First-principles data

## Si(100)-(2×1) with two Cl per dimer, one on each dimer atom, reaction BCl3 → BCl2* + Cl* (opening one of the surface's Si-Si bonds), slab cell with a surface area of 1.18 nm²
r2SCAN+rVV10 results
remark: this method missed its lab check on barriers
activation barrier relative to the adsorbed state: 2.94 eV
apparent activation energy relative to the separated reactants: 2.69 eV

## OH-terminated amorphous SiO$_2$ (4.1 OH nm⁻²), reaction MoOF4 → MoOF3* + F* (opening one of the surface's Si-O bonds), slab cell with a surface area of 1.45 nm²
HSE06-D3(BJ)//r2SCAN+rVV10 results
remark: r2SCAN+rVV10 missed its lab check on barriers; one patch of a glass that a learned potential made; the slab has a lower form
activation barrier relative to the adsorbed state: 0.83 eV
apparent activation energy relative to the separated reactants: -0.16 eV